crystal, symmetry, system, method, remark, ΔEf [eV/atom], experiment
RbAlF₄ (rubidium tetrafluoroaluminate), Pmmn, -, DFT-PBE, -, -3.3, -
WSeTe, -, two-dimensional crystal, DFT-PBE, -, -0.2, -
Ta₂NbN₃, P-62m, -, DFT-r2SCAN, -, -1.4, -
GaSe (gallium monoselenide), -, two-dimensional crystal, MACE-MPA-0 (machine-learned potential), -, -0.6, -
ordered TiNb₀.₅Ta₀.₅Si₄, Pmm2, -, DFT (LDA), doubtful: it includes the strain energy of another functional's geometry, -0.5, -
Al₃B₃N₄Sb₂, P3m1, -, rev-vdW-DF2, -, 0.0, -
Bi₄PO₄I, C2/m, -, SevenNet-l3i5 (machine-learned potential), -, -0.8, -
Zr₃Sn₃N₈, R3, -, DFT-PBEsol, doubtful: it includes the strain energy of another functional's geometry, -0.6, -
HfW3O8, P2/m, -, LAK, doubtful: it includes the strain energy of another functional's geometry, -2.4, -
Mg₄YNbO₈, I-4, -, SevenNet-l3i5 (machine-learned potential), -, -2.6, -
Sr₂FeNbO₆ (strontium iron niobate), P4/mmm, -, DFT-PBEsol, doubtful: it includes the strain energy of another functional's geometry, -2.6, -
Pb₃MgO₄, P4/mmm, -, DFT-PBEsol, -, -1.3, -
CuBiSe2, R-3m, -, DFT (LDA), -, -0.1, "CuBiSe2 (phase not stated): formation enthalpy -105.9 kJ/mol (298 K, EMF)"
beta-chromium orthophosphate, Cmcm, -, DFT-PBE, not the ground state; doubtful: it includes the strain energy of another functional's geometry, -2.0, -
YSc2N3, P-3m1, -, MACE-MPA-0 (machine-learned potential), -, -1.8, -
TiWAl₆, C2/m, -, PET-OMat-S (machine-learned potential), -, -0.3, -
CoPdCu, P-3m1, -, MACE-MPA-0 (machine-learned potential), -, 0.1, -
TaZr2TiO8, C2/m, -, DFT-r2SCAN, doubtful: it includes the strain energy of another functional's geometry, -3.4, -
ordered NbMoGe₁.₅Si₂.₅, Amm2, -, DFT-r2SCAN, -, -0.3, -
BaZnF₂Cl₂, R-3m, -, DFT-PBEsol, -, -2.1, -
Bi₂MnO₂F₅, P-1, -, PBE+U, -, -2.4, -
Bi₅GaSe₄Te₅, P3m1, -, PBE+D3(BJ), -, -0.3, -
ScAuAl, F-43m, -, MACE-MPA-0 (machine-learned potential), -, -0.6, -
spinel CdRh₂O₄, -, -, DFT-PBEsol, -, -0.9, -